With r²SCAN, we obtain for CuCmOTe (P4/nmm, #129) a magnitude of the O quadrupole coupling constant of 0.040 MHz, a highest O NQR frequency of 0.012 MHz, a Vzz(Te) of 7.58 ×10²¹ V/m² and an asymmetry parameter of the electric field gradient at Te of 0.00. With r²SCAN, we obtain for NbVNiPt (Pmmm, #47) a magnitude of the V quadrupole coupling constant of 2.60 MHz, a highest V NQR frequency of 0.534 MHz, a Vzz(Ni) of -2.13 ×10²¹ V/m², an asymmetry parameter of the electric field gradient at Ni of 0.13, a magnitude of the Ni quadrupole coupling constant of 8.35 MHz and a highest Ni NQR frequency of 4.19 MHz.